DFT results

| compound | symmetry | method | formation energy [eV per atom] |
|---|---|---|---|
| CrHf2CN2 | P3m1, #156 | DFT-PBEsol | -1.20 |
| Ca4AsSbO | I4mm, #107 | DFT-PBEsol | -1.73 |